DFT results

Crystal; Space group; Method; Remark; Result
ordered Zr₀.₂₅Ti₀.₇₅Au; P4mm, tetragonal; r2SCAN; -; "unscreened plasma energy of free electrons 3.75 eV; least unscreened plasma energy over polarisations 3.01 eV; lowest plasmon 12.78 eV; sunlight absorbed by an opaque piece 44 %; daylight through a 10 nm film 20 %; width of hyperbolic range 0.00 eV"
BiSn; Imm2, orthorhombic; r2SCAN+rVV10; -; "interband ε2 (0.5 eV) 115; interband ε2 (0.75 eV) 71; interband ε2 (1 eV) 62; interband ε2 (1.25 eV) 38; interband ε2 (1.5 eV) 28; interband ε2 (2 eV) 13"
LaCuSnSe3; Cmcm; r2SCAN+rVV10; -; electron effective mass 0.88 electron masses
La₂Ni₃Si₂; P2₁/c, monoclinic; r2SCAN; -; "elastic constant (C11) 129 GPa; elastic constant (C12) 80.9 GPa; elastic constant (C13) 75.6 GPa; elastic constant (C22) 136 GPa; elastic constant (C23) 70.8 GPa; elastic constant (C33) 146 GPa"
MnZn₁₆Zr₂; R3m, rhombohedral; r2SCAN; -; formation energy -0.18 eV per atom
GaSnSr; P3m1, trigonal; r2SCAN; -; "unscreened plasma energy of free electrons 3.64 eV; least unscreened plasma energy over polarisations 3.56 eV; lowest plasmon 11.86 eV; interband onset 0.62 eV; sunlight absorbed by an opaque piece 55 %; daylight through a 10 nm film 29 %"
In₂La₃Zn₃; Cmcm, orthorhombic; r2SCAN; -; "electrons per atom (filled shells, In 5s) 1.3; band centre from the Fermi level (filled shells, In 5s) -5.55 eV; electrons per atom (filled shells, In 5p) 2.7; band centre from the Fermi level (filled shells, In 5p) -1.78 eV"
Mg2Rh4AlGe; P4/mmm; r2SCAN; metallic, and in good metals electrons carry most of the heat; "electronic thermal conductivity by Wiedemann Franz at 300 K 190 W/(m K); bulk over shear modulus 1.83; longitudinal sound speed 6.06 km/s; transverse sound speed 3.41 km/s; mean sound speed 3.79 km/s; Debye temperature 471 K; minimum lattice thermal conductivity 1.2 W/(m K)"
GeNa₂NpTe₄; P2/m, monoclinic; r2SCAN+rVV10; -; formation energy -0.86 eV per atom
Cl₅MnNa₂; Cmcm, orthorhombic; r2SCAN+U+rVV10; -; "electron density of states mass 11 m_e; effective density of conduction states at 300 K 9.1e+20 per cm³; distance to the next conduction band of its spin 0.00 eV; hole mass 1.9 m_e; hole density of states mass 8.3 m_e; effective density of valence states at 300 K 6e+20 per cm³"
ordered Mg₀.₅Zn₀.₅Se; Pmn2₁, orthorhombic; r2SCAN+rVV10; -; "electron density of states mass 0.17 m_e; effective density of conduction states at 300 K 1.8e+18 per cm³; distance to the next conduction band 0.86 eV; hole mass 0.87 m_e; hole density of states mass 1.9 m_e; effective density of valence states at 300 K 6.6e+19 per cm³"
Ca₂CuPt₂; C2/c, monoclinic; r2SCAN; -; "quadrupole coupling size (Cu) 23.1 MHz; highest NQR line (Cu) 12.0 MHz"
Ba₄BrGaI₂; P2/m, monoclinic; r2SCAN+rVV10; -; "electrons per atom (filled shells, I 5p) 5.7; band centre from the Fermi level (filled shells, I 5p) -5.22 eV; electrons per atom (filled shells, Br 4p) 5.8; band centre from the Fermi level (filled shells, Br 4p) -6.04 eV"
BaCu₂Sn; R3̄m, rhombohedral; r2SCAN; -; resistivity times mean free path along worst axis 43.6 ×10⁻¹⁶ Ω m²
F₆GaInMn; P312, trigonal; r2SCAN+U shifted to the HSE06 gap; -; "refractive index at long wavelengths 1.59; electronic permittivity 2.54; refractive index at 589 nm 1.63; birefringence at long wavelengths 0.010; birefringence at 589 nm 0.012; Abbe number 25"
AgCaMg; Cmcm, orthorhombic; r2SCAN; -; "interband ε2 (0.5 eV) 78; interband ε2 (0.75 eV) 43; interband ε2 (1 eV) 27; interband ε2 (1.25 eV) 20; interband ε2 (1.5 eV) 16; interband ε2 (2 eV) 7.9"